r2SCAN meta-GGA predicts that In₃Li [I4/mmm] has a theoretical density of 6.35 g/cc, an energy above the convex hull of competing phases of 16 meV per atom, an atomisation energy per atom of 2.38 eV/atom and a density of states at the Fermi level of 0.33 per eV per atom.